Calculated properties

We ran HSE06 hybrid DFT on substitutional C on the Si site complexed with substitutional C on the Si site in alpha-quartz SiO2 (charge +1, spin 1/2, about C1 symmetry, nucleus: Si with 4 O at 1.60 to 1.66 Å, 1.66 Å from the atom with the most spin) and found that its Voronoi atomic spin population ρ is 0.000 electrons, its s-orbital spin population in the atom's PAW sphere is -0.005 electrons, its p contribution to the site's PAW-sphere spin magnetisation is -0.008 electrons and its d-orbital spin population in the atom's PAW sphere is 0.005 electrons.

We ran PBEsol on HSE06 geometries on Sc at an interstitial site in Si-I (charge +1, spin 1, about C3v symmetry, nucleus: Si with 4 Si at 2.31 to 2.44 Å and 1 Sc at 2.55 Å, 2.55 Å from the atom with the most spin) (remark: the ground state is unsure) and found that its Voronoi atomic spin population ρ is 0.046 electrons.

We ran r2SCAN on HSE06 geometries on Ti at an interstitial site in β-Si3N4 (charge 0, spin 1, about Ci symmetry, nucleus: Si with 4 N at 1.73 to 1.74 Å, 3.47 Å from the atom with the most spin, mean of 2 alike, the higher in isotropic coupling's size of 2 such) (remark: this charge is never the stable one) and found that its Voronoi atomic spin population ρ is 0.009 electrons.

We ran r2SCAN on HSE06 geometries on B on C's site next to interstitial O in 4H-SiC in P63mc (4H polytype, charge 0, spin 1/2, on the hexagonal site of C, about Cs symmetry, nucleus: C with 4 Si at 1.86 to 1.90 Å, 3.0 Å from the atom with the most spin, mean of 2 alike) (remark: this charge is never the stable one) and found that its Voronoi atomic spin population ρ is 0.034 electrons.

When a vacant O site complexed with substitutional Ti on the Hf site in monoclinic HfO2 in P21/c (charge 0, spin 1, on the O site with 3 Hf at a mean 2.08 Å, about C1 symmetry, nucleus: Hf with 7 O at 2.05 to 2.25 Å, 6.19 Å from the atom with the most spin) is calculated with r2SCAN on HSE06 geometries, the Voronoi atomic spin population ρ is 0.004 electrons.